According to r2SCAN+rVV10 on r2SCAN geometries, cleavage through a sheet of W on Rh sites in the (111) plane of Rh (Fm-3m) (4.0 W per nm² or 1 per 4 primitive cells of the plane, neutral cell, cut between atomic planes 2.19 Å apart) (remark: the same calculation in r2SCAN missed its lab check; r2SCAN probably overstates the clean faces' magnetism) has a change in the relaxed work of separation per W atom (its segregation energy from the crystal to the new surface, negative if it embrittles) of 0.59 eV and a relative change in the relaxed work of separation (from the pure crystal's) of 7.1 %.